compound & space group & theory & remark & enthalpy of formation [eV per atom] \\
\hline
ordered TaSn$_{0.5}$Si$_{1.5}$C$_{3}$ & #1 & DFT (r2SCAN) & - & 0.55 \\
Sc$_{3}$Ag$_{2}$In & #123 & hybrid DFT (HSE06) & doubtful: it includes the strain energy of another functional's geometry & -0.38 \\
KrF$_{3}$ & #14 & rVV10 & - & -0.11 \\
Al$_{4}$B$_{3}$N$_{3}$As$_{4}$ & #160 & PET-MAD-S 1.6 (machine-learned potential) & - & -0.13 \\
Mg$_{8}$TiSi$_{3}$Se$_{16}$ & #6 & MACE-MPA-0+D3(BJ) (machine-learned potential) & - & -1.01 \\
LaCoAuGa$_{2}$ & #129 & WC & doubtful: it includes the strain energy of another functional's geometry & -0.50 \\
HfAs2 & Pnma & DFT (LDA) & doubtful: it includes the strain energy of another functional's geometry & -0.82 \\
Ga$_{2}$Bi$_{2}$S$_{5}$ & #164 & rev-vdW-DF2 & - & -0.46 \\
Zr7C3N4 & R-3m & DFT (r2SCAN) & - & -1.63 \\
MgCuZn2Se4 & I-42m & DFT (r2SCAN) & - & -0.77 \\
Al$_{2}$FeCu$_{2}$ & #139 & DFT (PBEsol) & - & -0.31 \\
InSbTe$_{3}$ & #36 & r2SCAN+D3(BJ) & - & -0.26 \\